Formula, Symmetry, System, Method, HSE06 exfoliation energy E_exf with TS dispersion correction [meV Å⁻²]
3R-niobium disulphide, "R3m, #160", "scheme: MBD-FI, parts: layers", HSE06+TS (on r2SCAN+rVV10's structures), 35.6